Calculated properties

With HSE06, we obtain for orthorhombic NbVO<sub>4</sub> in Cmmm, orthorhombic a net moment of 0.3 μB/atom.

Calculations on In<sub>Pb</sub> (site 6 of 6) in trigonal Pb<sub>6</sub>SSe<sub>3</sub>Te<sub>2</sub> in P3m1, trigonal (substitution level 1/18) with r2SCAN+rVV10 yield a largest spin moment on one atom of 0.209 μB.

Calculations on a vanadium-for-niobium substitution in rhombohedral ordered Ta<sub>0.5</sub>Nb<sub>0.5</sub>C in R-3m, rhombohedral (substitution level 1/7) with rev-vdW-DF2 (remark: doubtful: it includes the strain energy of another functional's geometry) yield a substitution energy of 0.4 eV.

Calculations on BaPd2PAs in P4/mmm with PBEsol (remark: doubtful) yield a density of states within about 0.4 eV of the Fermi level of 0.448 states/eV per atom.

With PBE+D3(BJ), we obtain for an isolated sheet of trigonal SiSSe in P3m1, trigonal (thickness of 2 layers) (remark: doubtful) an electron affinity of 5.5 eV.

With PBE, we obtain for the (0001) surface of hcp Zn in P6<sub>3</sub>/mmc, hexagonal (slab thickness = 7.4 Å) a mean distance to the nearest neighbour of 2.656 Å, a distance between the film's outermost nuclei of 4.824 Å and a shortest distance between two atoms of 2.656 Å.

With r2SCAN, we obtain for the (110) surface of VCoSi in F-43m (5.7 Å film) a mean distance to the nearest neighbour of 2.259 Å, a distance between the film's outermost nuclei of 3.727 Å and a shortest distance between two atoms of 2.238 Å.

With SevenNet-l3i5 (machine-learned potential), we obtain for orthorhombic Ru<sub>3</sub>Rh in Pmmn, orthorhombic a lowest optical phonon at the zone centre (negative if imaginary) of 65.20 cm⁻¹.

Calculations on neutral V<sub>Si</sub> (site 7 of 9) in trigonal ordered Ge<sub>0.25</sub>Si<sub>0.75</sub> in P3m1, trigonal (48 atoms per supercell) with AM05 (remark: doubtful) yield a net spin moment of the cell of 0.198 μB and a largest spin moment on one atom of 0.017 μB.

Calculations on neutral V<sub>Zn</sub> in orthorhombic ordered Mg<sub>0.5</sub>Zn<sub>0.5</sub>O in Pmn2<sub>1</sub>, orthorhombic (biaxial ε<sub>∥</sub> = +2% in (001) ({0001} in hexagonal indices), 32 atoms/cell) with PBEsol yield a net spin moment of the cell of 2 μB and a largest spin moment on one atom of 0.279 μB.

With PBEsol+D3(BJ), we obtain for hexagonal ordered GaSe<sub>0.5</sub>S<sub>0.5</sub> in P-6m2, hexagonal an energy of formation of -0.7 eV/atom.

With PBE, we obtain for the (1 0 1) surface of tetragonal NiIn<sub>2</sub> in I4/mcm, tetragonal (slab thickness = 10.5 Å) a work function of 4.2 eV.